Simulation summary

TiSnS2Se2, 2D slab by GGA-PBE → electron work function 6.0 eV
BiNbSe4, 2D slab by DFT-LDA → electron work function 5.8 eV
niobium diselenide (NbSe2), 2D slab, on the lattice of MoSe2 by GGA-PBEsol → electron work function 5.4 eV
tantalum diselenide (TaSe2), 2D slab, +1.5% uniaxial strain along a shortest lattice vector by GGA-PBE → electron work function 5.4 eV
NbSSe, 2D slab, +1% biaxial strain in its plane by GGA-PBEsol (remark: doubtful) → electron work function 5.7 eV
Nb2ReS6, sheet by AM05 → electron work function 5.7 eV
HfVS4, 2D slab by r2SCAN meta-GGA → electron work function 6.2 eV
tungsten ditelluride (WTe2), 2D slab, on the lattice of SnTe2 by AM05 (remark: doubtful) → electron work function 4.8 eV
ZrSnS2Se2, 2D slab by BLYP → electron work function 5.8 eV
Ta2PdS6, sheet, +3.2% biaxial strain in its plane by GGA-PBE → electron work function 5.6 eV
iron(II) iodide (FeI2), 2D slab, +2% biaxial strain in its plane by GGA-PBEsol (remark: not the ground state) → electron work function 4.9 eV
WVS2Te2, 2D slab, -1.5% biaxial strain in its plane by GGA-PBEsol (remark: doubtful) → electron work function 4.6 eV
ordered Zr0.5Ti0.5Te2, 2D slab, -0.75% biaxial strain in its plane by GGA-PBEsol → electron work function 4.8 eV
NbWS2Se2, 2D slab, +0.75% biaxial strain in its plane by GGA-PBEsol (remark: doubtful) → electron work function 5.8 eV
TaMoTe4, 2D slab by GGA-PBEsol → electron work function 5.0 eV
MnPTe3, 2D slab by GGA-PBEsol → electron work function 4.4 eV
TaS2, sheet, +4% biaxial strain in its plane by PBEsol+SOC → electron work function 6.0 eV
InAlSTe2, 2D slab by GGA-PBE (remark: doubtful) → electron work function 5.5 eV
CuGaSeTe, sheet by HSE06 hybrid DFT (remark: doubtful: this k-mesh is coarse for a metal) → electron work function 5.4 eV
GeSb2Se4, 2D slab by GGA-PBEsol (remark: doubtful) → electron work function 4.9 eV
ordered NbTe0.75S0.25Se, 2D slab, +1.6% uniaxial strain along a shortest lattice vector by DFT-LDA (remark: doubtful) → electron work function 5.2 eV
Zr2HfSnTe8, 2D slab, +0.8% biaxial strain in its plane by GGA-PBEsol → electron work function 5.2 eV
iridium oxide (IrO2), 2D slab, +1% biaxial strain in its plane by vdW-DF → electron work function 6.8 eV
TaWS2Se2, sheet, -0.8% uniaxial strain in its plane, at right angles to a shortest lattice vector by GGA-PBEsol (remark: doubtful) → electron work function 5.6 eV
GeInSbTe4, 2D slab, on the lattice of GeBiSbTe4 by r2SCAN meta-GGA (remark: doubtful) → electron work function 4.4 eV
MoReSe4, 2D slab, +1.6% uniaxial strain in its plane, at right angles to a shortest lattice vector by r2SCAN meta-GGA → electron work function 4.6 eV
TaMoSeTe3, sheet, +2% uniaxial strain in its plane, at right angles to a shortest lattice vector by rev-vdW-DF2 (remark: doubtful) → electron work function 5.0 eV
ZnSiS3, 2D slab by HSE06 hybrid DFT (remark: doubtful: this k-mesh is coarse for a metal) → electron work function 5.3 eV
WSSe, 2D slab by GGA-PBE → electron work function 5.2 eV
GeSc2Se2Te2, 2D slab, -0.5% biaxial strain in its plane by GGA-PBEsol (remark: doubtful) → electron work function 5.1 eV
CuSn3O4, 2D slab by GGA-PBEsol (remark: doubtful) → electron work function 4.9 eV
HfTi2Se6, sheet, +2.4% uniaxial strain in its plane, at right angles to a shortest lattice vector by TPSS → electron work function 5.2 eV